fluorine-terminated alpha-Al₂O₃(0001) with 15.3 bridging fluorine atoms per square nanometer, surface Al atom (bonded to 3 F and 3 O; 0.8 Å below the surface's top heavy atom; one of 14 alike) by HSE06 ΔSCF on r2SCAN+rVV10 geometries (remark: its lab check passed, but had no case like this) → Al 2p3/2 core-level shift with respect to the substrate line 0.39 eV